DFT results

With r²SCAN molecular dynamics, we obtain for the B primary knock-on atom (PKA) in BN (space group F-43m, No. 216) (184-atom cell, T = 0 K, struck atom bound to 4 N atoms, initial momentum tilted about 3° from [110] and 38° from the direction of a bonding partner, B atom 2.5 Å forward along the recoil axis at a lateral offset of 0.1 Å) a maximum PKA displacement at a recoil energy of 11.9 eV of 1.16 angstrom, a maximum PKA displacement at a recoil energy of 14.3 eV of 1.34 angstrom, a maximum PKA displacement at a recoil energy of 17.2 eV of 1.55 angstrom, a maximum PKA displacement at a recoil energy of 20.6 eV of 1.83 angstrom, a maximum PKA displacement at a recoil energy of 24.8 eV of 2.37 angstrom and a maximum PKA displacement at a recoil energy of 27.1 eV of 3.21 angstrom. Calculations on the S primary knock-on atom (PKA) in WS2 (2H, 3-fold W-coordinated, 168 atoms at 0 K, r2SCAN+rVV10 cell, knock-on direction ~3° off [11-20], 47° off a bond direction, 0.2 Å miss distance to the S atom 3.2 Å downstream) with r²SCAN molecular dynamics yield a maximum PKA displacement at a recoil energy of 22.6 eV of 3.57 angstrom and a maximum PKA displacement at a recoil energy of 24.8 eV of 3.67 angstrom.